1. beta-Si3N4, vacancy–boron complex (Va_N–B_Si), charge -1, spin 1/2, on the N site with 3 Si at a mean 1.73 Å, about Cs symmetry, nucleus: N with 3 Si at 1.71 to 1.81 Å, 1.81 Å from the atom with the most spin, mean of 2 alike: r²SCAN on HSE06 geometries (remark: this charge is never the stable one) CQ(¹⁴N) -2.23 MHz, net unpaired spin inside the atomic Voronoi polyhedron 0.012 electrons